DFT results

r2SCAN run on Y2AlTeSeBr3Cl2 (Pcc2, #27) finished: net moment = 0.00 μB/atom
r2SCAN run on Rb2AuPO4 (Cc) finished: net moment = 0.00 μB/atom
r2SCAN run on CoNi3H6 (P1, #1) finished: net moment = 0.00 μB/atom
r²SCAN+rVV10 run on ordered Sb2Te0.5Se2.5 (R-3m, #166) finished: net moment = 0.00 μB/atom
PBEsol run on Ta3Mo3N4 (Amm2, #38) finished: net moment = 0.00 μB/atom
r2SCAN run on CuPdAl2O4 (R-3m, #166) finished: net moment = 0.00 μB/atom
r²SCAN+U run on CuPt2O4 (I41/a, #88) finished: net moment = 0.00 μB/atom
r²SCAN+rVV10 run on YSi3O (P-3m1) finished: net moment = 0.00 μB/atom
r2SCAN run on FeV4S8 (F-43m, #216) finished: net moment = 0.15 μB/atom
PBEsol run on Ti2GaB2 (P-6m2) finished: net moment = 0.00 μB/atom
HSE06 run on CsInWO4BrCl (P-1, #2) finished: net moment = 0.00 μB/atom
r²SCAN+rVV10 run on Mg3ZnPo4 (P-43m) finished: net moment = 0.00 μB/atom
r2SCAN run on Ni2MnSeS2 (P63/mmc, #194) finished: net moment = 0.00 μB/atom
HSE06 run on HgIn2GeP4 (I-42m, #121) finished: net moment = 0.00 μB/atom
r2SCAN run on Co3Pt (Pmmn, #59) finished: net moment = 1.51 μB/atom
r²SCAN+rVV10 run on MoO3 (molybdic oxide) (R3, #146) finished: net moment = 0.00 μB/atom